crystal	symmetry	system	method	ΔE_sub [eV]
GeSi2N4	Imma	O substituting for N (next to 1 Ge and 3 Si), 1 in 16	GGA-PBE	-0.9
epsilon-Fe2N-type tungsten hemicarbide	-	B substituting for C (site 1 of 2), 1 in every 9 substituted	PET-MAD-S 1.6 (machine-learned potential)	-0.1